clean (110) facet of W, triisobutylaluminium adsorbed on a full inhibitor layer of aniline (bound by aniline → C6H6N* + ½ H2; 2.7 per nm²), simulation cell cross-section 1.48 nm²
functional: r2SCAN+rVV10
remark: not checked against measurements
E$_{ads}$ of the molecule (negative = bound): -1.46 eV